According to r2SCAN+rVV10, a Ga atom (bonded to 3 C, and to O of the surface) of intact adsorbed GaEt3 on amorphous InGaZnO4 surface at a coverage of 6.9 OH per nm² (θ = 0.86 nm⁻²) (remark: one small patch, and a learned potential made the glass; the surface is metastable, as it has a lower form) has a shortest bond length Ga-C of 1.99 Å, a longest bond length Ga-C of 2.01 Å, a bond length Ga-O (to the surface) of 2.07 Å and a height above the adsorbate-free surface's top heavy atom of 1.7 Å.